Calculated properties

| formula | space group | case | method | remark | ¹¹⁵In isotropic hyperfine constant [MHz] | b(¹¹⁵In) (A∥ = a + 2b) [MHz] |
|---|---|---|---|---|---|---|
| bixbyite In2O3 | Ia-3 | Os on In's site, charge +1, spin 1, on the In site with 6 O at a mean 2.18 Å, about Ci symmetry, nucleus: In with 6 O at 2.12 to 2.29 Å, 3.35 Å from the atom with the most spin, mean of 2 alike | PBEsol on HSE06 geometries | the isotropic part lacks core polarization | 119 | 4.01 |
| zinc-blende InP | F-43m | Si on In's site next to interstitial H, charge +1, spin 1/2, about C3v symmetry, nucleus: In with 4 P at 2.55 to 2.56 Å, 6.23 Å from the atom with the most spin, mean of 3 alike | DD-PBE0 on HSE06 geometries | this charge is never the stable one; the isotropic part lacks core polarization | 31.4 | 2.06 |